{"formula": "the reaction TiCl4* + AlCl2* → AlCl3* + TiCl3* on Al-terminated γ-TiAl(110)", "xc": "harmonic transition-state theory on RPBE//rev-vdW-DF2", "remark": "may include the slab's own magnetism", "log10 of the backward rate constant in site⁻¹ s⁻¹ at 300 °C and unit coverages": 9.4}
{"formula": "the reaction Al(CH3O)I* → AlI* + CH3O* on Al-terminated Al3Ta(110)", "xc": "harmonic transition-state theory on optB88-vdW//rev-vdW-DF2", "remark": "the same calculation in rev-vdW-DF2 missed its lab check on barriers; the surface itself rearranges; the saddle has no imaginary mode on a rigid slab", "log10 of the backward rate constant in site⁻¹ s⁻¹ at 300 °C and unit coverages": 11.7}